BaW6Br3Cl11 (space group R3) (temperature: 300) was studied in HSE06 hybrid DFT, where its c-axis κl at T = 300 K obtained by solving the BTE at the HSE06 level equals 0.27 W/(m K).

O3 Rb1 Te1 (space group Fm-3m) was studied in r2SCAN meta-GGA, where its ΔEf equals -1.27 eV atom⁻¹.

Within r2SCAN+rVV10, Ga5 Rh5 Sb1 (space group P3m1) is found to have a B0 of 176 GPa.

The (110) facet of C4 W4 Yb1 (space group I4/m) was studied in r2SCAN meta-GGA, where its work function φ equals 2.51 eV.